First-principles data

Zinc-site gadolinium in ZnInGaO$_4$ in R3m, rhombohedral (modeled as ordered, q = +1 defects at 1E20/cm³, 300 K, single-mode relaxation-time approximation, no phonon scattering by electrons or holes) was studied in PBEsol (partly with r2SCAN force constants) + T-matrix and Boltzmann transport (remark: the same calculation in r2SCAN missed its lab check on dopants that give free carriers; the defect's scattering is probably a little low; the real, disordered material conducts heat much less well), where its phonon frequency (below which 50% of the heat is carried) equals 1.3 THz and its phonon mean free path (below which 50% of the heat is carried) equals 150 nm.